Calculated properties

At the AM05 level, InBr (space group Cmcm) (-4.5% (010) biaxial strain) (remark: without LO-TO splitting) shows an ω_max(Γ) of 84 cm^-1.

According to r2SCAN, CaAu4Hg2 (space group I4/mmm) has a mass density of 13.90 g/cm³, a mean nearest-neighbour (NN) spacing of 2.848 Å, a lattice parameter a of 7.259 Å, a lattice parameter c of 5.572 Å and a mean Hg-site bond distance (CN = 10) of 2.940 Å.

At the AM05 level, NaMgYI6 (space group P312) (remark: doubtful: it includes the strain energy of another functional's geometry) shows a ΔH_f of -1.46 eV per atom.

At the SevenNet-0 (machine-learned potential) level, PtAu2AgIn2 (space group R3m) shows a mean atomic volume of 22.1 Å^3/atom.

At the MS1 level, AgCu6Ge (space group P-6m2) shows a ΔH_f of 0.01 eV per atom.

At the HSE06 level, Ni3ZnO7 (space group R-3) shows a calculated band gap of 2.66 eV.

At the AM05 level, KAgO2 (space group Pmmm) shows a calculated band gap of 0.74 eV.

At the r2SCAN level, Sr2AuCuP2 (space group P-6m2) shows a mean atomic volume of 22.0 Å^3/atom.